Simulation summary

Within PBE, HfGeO$_{4}$ [Cmmm, no. 65] (-0.75% axial strain in the [010] direction) is found to have a theoretical VBM–CBM gap of 1.51 eV.